[r2SCAN+rVV10 with HSE06 band edges] Al(001) on TeO2(101) (paratellurite structure) (remark: the interface didn't stay intact): electron barrier = 2.31 eV
[r2SCAN+rVV10] Pnna BiNbO4(010) on Pmc21 AlGaN2(100) [wurtzite (11-20)]: work of separation = 1.66 J/m², shortest distance across = 1.90 Å, interface dipole = -2.66 eV
[r2SCAN] ZrPt3 on c-BN(001): interface energy = 3.96 J/m²
[r2SCAN+rVV10] Fm-3m BaF2(111) on Fm-3m Al(111) (remark: an idealized interface; this method failed its lab check): inverse interface capacitance with frozen ions = -1.4 m²/F, added equivalent oxide thickness with frozen ions = -0.5 Å
[r2SCAN+rVV10] LaAlO3(10−14)/Be(0001) interface: spacing = 2.11 Å
[HSE06 + spin-orbit coupling] HgMgS (Hg content 56.25%)/Hg0.125Cd0.375Mg0.5S interface on InP(001): electron barrier from the first layer into the second = 0.585 eV, hole barrier from the first layer into the second = 0.317 eV, calculated first layer's gap = 1.735 eV, calculated second layer's gap = 2.637 eV
[r2SCAN with HSE06 band edges] Re2P on Si(111) (remark: this method failed its lab check): electron barrier = 0.44 eV, hole barrier = 0.68 eV
[r2SCAN] IrGa on ZnO(0001): interface energy = 1.17 J/m²
[r2SCAN+rVV10] rhombohedral RbHoS2(0001) covered by trigonal BaZnO2(10-10): work of separation = 0.74 J/m², shortest distance across = 2.43 Å, interface dipole = 3.15 eV
[r2SCAN with HSE06 band edges] Cu3Al on amorphous HfO2 (remark: a learned potential made the glass; doubtful): hole barrier = 4.014 eV
[r2SCAN with HSE06 band edges] Ti5Ge3 on AlGaN2(0001) (remark: this method failed its lab check): electron barrier = 1.05 eV, hole barrier = 3.13 eV
[r2SCAN+rVV10 with HSE06 band edges] cubic BaSe(100) on tetragonal SnF4(001): valence offset (film less substrate) = 5.42 eV, conduction offset (film less substrate) = 2.54 eV